Computed values

Formula, Symmetry, System, Theory, Result
LaIrSb2, "Cmmm, orthorhombic", Ir-193 Mossbauer data, r²SCAN+rVV10, isomer shift against Ir metal (Ir) 0.08 mm/s; quadrupole splitting (Ir) 5.90 mm/s; field gradient Vzz (Ir) 37.2 ×10²¹ V/m²; field gradient's asymmetry (Ir) 0.40
SnIrO4, "Cmmm, orthorhombic", Ir-193 Mossbauer data, r²SCAN, isomer shift against Ir metal (Ir) -1.03 mm/s; quadrupole splitting (Ir) -2.33 mm/s; field gradient Vzz (Ir) -15.1 ×10²¹ V/m²; field gradient's asymmetry (Ir) 0.13
Ba4Ir2Ga3, "C2/m, monoclinic", Ir-193 Mossbauer data, r²SCAN, isomer shift against Ir metal (Ir) 0.56 mm/s; quadrupole splitting (Ir) 4.25 mm/s; field gradient Vzz (Ir) 26.5 ×10²¹ V/m²; field gradient's asymmetry (Ir) 0.51
Ca2LaIrO6, P21/c, 193Ir Mössbauer spectrum, r²SCAN, isomer shift against Ir metal (Ir) -0.12 mm/s; quadrupole splitting (Ir) 4.01 mm/s; field gradient Vzz (Ir) 25.9 ×10²¹ V/m²; field gradient's asymmetry (Ir) 0.16
PrIrGe, "Pnma, orthorhombic", Ir-193 Mossbauer data, r²SCAN, isomer shift against Ir metal (Ir) -0.04 mm/s; quadrupole splitting (Ir) -2.19 mm/s; field gradient Vzz (Ir) -13.2 ×10²¹ V/m²; field gradient's asymmetry (Ir) 0.70
MgCoIrGa, "F-43m, cubic", Ir-193 Mossbauer data, r²SCAN, isomer shift against Ir metal (Ir) 0.07 mm/s; quadrupole splitting (Ir) -0.02 mm/s; field gradient Vzz (Ir) -0.124 ×10²¹ V/m²; field gradient's asymmetry (Ir) 0.00
Ba2Sr6RhIr, "Fm-3m, cubic", Ir-193 Mossbauer data, r²SCAN, isomer shift against Ir metal (Ir) 2.21 mm/s
Y6IrS4, "Cmcm, orthorhombic", Ir-193 Mossbauer data, r²SCAN, isomer shift against Ir metal (Ir) 2.04 mm/s; quadrupole splitting (Ir) -5.26 mm/s; field gradient Vzz (Ir) -32.6 ×10²¹ V/m²; field gradient's asymmetry (Ir) 0.53
Y4IrSe2, "Cmcm, orthorhombic", Ir-193 Mossbauer data, r²SCAN+rVV10, isomer shift against Ir metal (Ir) 2.17 mm/s; quadrupole splitting (Ir) -5.09 mm/s; field gradient Vzz (Ir) -31.2 ×10²¹ V/m²; field gradient's asymmetry (Ir) 0.60
MnScIrO6, P-31c, 193Ir Mössbauer spectrum, r²SCAN, isomer shift against Ir metal (Ir) 0.01 mm/s; quadrupole splitting (Ir) 1.82 mm/s; field gradient Vzz (Ir) 11.8 ×10²¹ V/m²; field gradient's asymmetry (Ir) 0.00
ScMgIr2, "P4/mmm, tetragonal", Ir-193 Mossbauer data, r²SCAN, isomer shift against Ir metal (Ir) 0.45 mm/s; quadrupole splitting (Ir) -1.72 mm/s; field gradient Vzz (Ir) -10.8 ×10²¹ V/m²; field gradient's asymmetry (Ir) 0.43
CaBi2IrO8, Cmmm, 193Ir Mössbauer spectrum, r²SCAN, isomer shift against Ir metal (Ir) 0.08 mm/s; quadrupole splitting (Ir) -2.29 mm/s; field gradient Vzz (Ir) -14.9 ×10²¹ V/m²; field gradient's asymmetry (Ir) 0.05